DFT results

compound & system & functional & remark & result \\
\hline
carbon-doped GaP (F-43m) with a dopant concentration of 7.7×10²⁰ atoms/cm³ (3.12% of the phosphorus replaced) & periodic dopants in charge state q = 0, undoped lattice parameters from r2SCAN, w/o SOC & TASK on r2SCAN geometries & the same calculation in HSE06 missed its lab check & computed change in the gap between the host-like VBM and CBM on doping 0.002 eV \\
HNMe2 adsorbed on hydroxylated tetragonal SrTiO3(001), SrO-ended, with 3.3 OH that bridge two Sr and 3.3 lattice OH per nm² & adsorbed without dissociation, 0.83/nm² & r2SCAN+rVV10 in VASP & not checked against measurements; the real surface's reconstruction is left out; the surface is metastable, as it has a lower form & Ead (negative values indicate attraction to the surface) -0.90 eV \\